First-principles data

InGaZnO4 (amorphous, low density, 5.53 g/cm³), O atom (bonded to 3 In at 2.04 to 2.13 Å), defect-free, melt-quenched sample 7; HSE06 on r2SCAN geometries (remark: such values missed their lab check; a learned potential made the glass); quadrupole coupling C_Q of ¹⁷O: 5.31 MHz